Computed values

| Formula | Symmetry | Theory | Mean Bader charge (Zr) [e] | Mean Bader charge (Ti) [e] | Mean Bader charge (Sn) [e] |
|---|---|---|---|---|---|
| Zr3TiSn2 | Ibam | r2SCAN | 1.04 | 0.68 | -1.89 |